Li2MgSnS4 (I-4) by PET-MAD-S 1.6 (machine-learned potential) (remark: without LO-TO splitting) → highest optical phonon frequency at Γ 365 cm⁻¹
Mo3RuIrPt (Amm2), +1.2% uniaxial strain along [001] by DFT (PBEsol) (remark: doubtful) → elastic strain energy 2.296 meV/atom
Ca2NiO4 (No. 139), ferromagnetically ordered by mBEEF (remark: doubtful: it includes the strain energy of another functional's geometry) → ΔEf -2.24 eV per atom
EuNi4Sb2 (P42/mnm) by r2SCAN meta-GGA → calculated VBM–CBM gap 0.00 eV